At the MACE-MPA-0 (machine-learned potential) level, tetragonal Li2ZrSiO5 [No. 129] shows a formation enthalpy of -2.9 eV atom⁻¹.
According to r2SCAN, PtPdNi2SiGe3 [Pm] has a formation enthalpy of -0.4 eV atom⁻¹.
At the r2SCAN level, YAuH2O4 [Pm] (remark: doubtful: it includes the strain energy of another functional's geometry) shows a formation enthalpy of -1.5 eV atom⁻¹.
At the LDA level, In3Ga3SbAs5 [Cm] shows a formation enthalpy of -0.2 eV atom⁻¹.
According to MACE-MPA-0 (machine-learned potential), orthorhombic Sc3In2N5 [No. 71] has a formation enthalpy of -1.0 eV atom⁻¹.
At the LDA level, a 2D sheet of monoclinic CoIrCl6 [No. 5] (1 layer) (remark: doubtful: it includes the strain energy of another functional's geometry) shows a formation enthalpy of -0.8 eV atom⁻¹.
At the WC level, β-NaFeO2-type LiGaS2 (remark: doubtful: it includes the strain energy of another functional's geometry) shows a formation enthalpy of -1.0 eV atom⁻¹.
At the PBE+D3(BJ) level, HfSn2S5Se [Cm] shows a formation enthalpy of -0.9 eV atom⁻¹.